Simulation summary

| Crystal | Case | Functional | Remark | Strain energy relative to the stress-free cell [meV per formula unit] | Mean in-plane stress (positive if tensile) [GPa] |
|---|---|---|---|---|---|
| rutile-structured TiO2 | (110) film at +3% biaxial strain, space group Ima2 | DFT-LDA | not checked against measurements | 79.5 | 12.0 |